Computed values

r2SCAN+D3(BJ)-ATM gives Ag2VPO6 (space group C2/m) an orientationally averaged electronic relative permittivity ε$_r$,∞ of 4.594 and a static refractive index n(0) averaged over directions of 2.143. HSE06 predicts that In2Ga2PAs3 (space group P3m1) (+3.6% uniaxial strain along [0001], other dimensions held) has a calculated lowest direct band-gap energy E$_{dir}$ of 0.247 eV. r2SCAN gives Al3BN2P2 (space group P-4m2) (remark: without LO-TO splitting) a highest Γ-point phonon frequency of 731 1/cm. r2SCAN gives orthorhombic Al$_3$ScSi$_2$O$_{10}$ (space group Pnn2) (remark: without LO-TO splitting) a highest Γ-point phonon frequency of 1060 1/cm. r2SCAN+rVV10 gives trigonal lithium indium telluride (LiInTe$_2$) (space group P3m1) a hole conductivity effective mass (directional harmonic mean) of 0.396 mₑ. HISS gives monoclinic Ti$_3$Zr$_2$HfN$_6$ (space group C2/m) a calculated band-gap energy of 0.00 eV. r2SCAN predicts that stannite-type ZnCu$_2$SiTe$_4$ has a V/N of 26.6 Å3/atom. LDA predicts that tetragonal NiPtCo$_2$Cu$_2$ (space group P4/mmm) ((001) plane strained biaxially by +1%) has a density of states N(E) averaged over approximately E$_F$ ± 0.2 eV of 1.228 states/eV per atom, a spin polarisation of the electronic states near the Fermi level of -68.37 % and a maximum spin magnetic moment on a single atom of 1.666 μB.